[r2SCAN meta-GGA] Cd5OSe4 (space group I-4m2, #119): ρ_calc = 5.80 g/cm³, signed distance to the hull of all other phases (positive above) = 63 meV atom⁻¹, cohesive energy (E_coh) = 2.63 eV atom⁻¹
[r2SCAN meta-GGA] Na3BS3 (space group C2/c, #15): ρ_calc = 2.04 g/cm³, signed distance to the hull of all other phases (positive above) = -64 meV atom⁻¹, cohesive energy (E_coh) = 3.74 eV atom⁻¹
[r2SCAN meta-GGA] cubic MgZrF6: ρ_calc = 3.01 g/cm³, signed distance to the hull of all other phases (positive above) = -2 meV atom⁻¹, cohesive energy (E_coh) = 5.54 eV atom⁻¹
[r2SCAN meta-GGA] Cs2Mg3Te4 (space group Ibam, #72): ρ_calc = 4.07 g/cm³, signed distance to the hull of all other phases (positive above) = -47 meV atom⁻¹, cohesive energy (E_coh) = 2.97 eV atom⁻¹